DFT results

With LAK, we obtain for intermetallic Pt₂Au (C2/c) a density of electronic states g(E) within roughly 0.4 eV on either side of the Fermi level of 1.083 states/eV per atom. With LAK, we obtain for a neutral Si vacancy (site 2 of 3) in Pt4GeSi3 (Pmc21) (32-atom cell) a density of electronic states g(E) within roughly 0.4 eV on either side of the Fermi level of 0.218 states/eV per atom. With DFT-r2SCAN, we obtain for a Hf_{Ta} center in WC-type tantalum nitride (1 of 18 replaced) (remark: doubtful) a density of electronic states g(E) within roughly 0.4 eV on either side of the Fermi level of 0.128 states/eV per atom. With rVV10, we obtain for S3 Se1 Ta1 W1 (P3m1) a density of electronic states g(E) within roughly 0.4 eV on either side of the Fermi level of 0.353 states/eV per atom. Calculations on HfTi2NiSi4 (Pm) with DFT-r2SCAN yield a density of electronic states g(E) within roughly 0.4 eV on either side of the Fermi level of 0.524 states/eV per atom. With DFT (LDA), we obtain for a neutral O vacancy in BaNb3O6 (Cm) (30-atom cell) a density of electronic states g(E) within roughly 0.4 eV on either side of the Fermi level of 0.448 states/eV per atom. With GFN1-xTB (tight binding), we obtain for C1 Ge1 Si6 (R3) a density of electronic states g(E) within roughly 0.4 eV on either side of the Fermi level of 0.233 states/eV per atom and a mixing energy relative to GeSi₃ and CSi₃ in the R3̄ structure of 83.70 meV atom⁻¹. Calculations on an O_{N} center in C1 Hf2 N1 (P4/mmm) (1 of 8 replaced) with DFT-PBE yield a density of electronic states g(E) within roughly 0.4 eV on either side of the Fermi level of 0.229 states/eV per atom. With revPBE, we obtain for TaVNbTe6 (Cm) a density of electronic states g(E) within roughly 0.4 eV on either side of the Fermi level of 0.452 states/eV per atom. With DFT-PBEsol, we obtain for a Sb_{Se} center (site 7 of 7) in Nb2 S1 Se7 W2 (Pm) (14.3% Sb substitution) a density of electronic states g(E) within roughly 0.4 eV on either side of the Fermi level of 0.366 states/eV per atom. Calculations on a neutral Oᵢ center in CuMnSb (copper manganese antimonide) (I4̄m2) (24 atoms per supercell) with DFT-r2SCAN yield a density of electronic states g(E) within roughly 0.4 eV on either side of the Fermi level of 0.294 states/eV per atom, a net spin magnetic moment per cell of 0.062 μ_B and a maximum local spin moment of 4.031 μ_B. With DFT-r2SCAN, we obtain for Ti₃MoSi₄ (titanium molybdenum silicide) (Pm) a density of electronic states g(E) within roughly 0.4 eV on either side of the Fermi level of 0.541 states/eV per atom. With DFT-PBE, we obtain for B substituting for C in Si3C2Ge (I-4m2) (1 in 10) a density of electronic states g(E) within roughly 0.4 eV on either side of the Fermi level of 0.182 states/eV per atom. With DFT-PBEsol, we obtain for a neutral O vacancy (next to 2 Al and 2 Co) in Co3Al2GeO8 (Imm2) (28-atom cell) (remark: doubtful) a density of electronic states g(E) within roughly 0.4 eV on either side of the Fermi level of 0.481 states/eV per atom and a spin polarization near the Fermi level of 1.31 %. With revTPSS, we obtain for a Sb_{Bi} center in NiAs-type nickel bismuthide (25% Sb substitution) a density of electronic states g(E) within roughly 0.4 eV on either side of the Fermi level of 0.609 states/eV per atom. With DFT (LDA), we obtain for zirconium ditelluride (P3̄m1) (with +1.5% equibiaxial strain applied parallel to (0001)) a density of electronic states g(E) within roughly 0.4 eV on either side of the Fermi level of 0.340 states/eV per atom.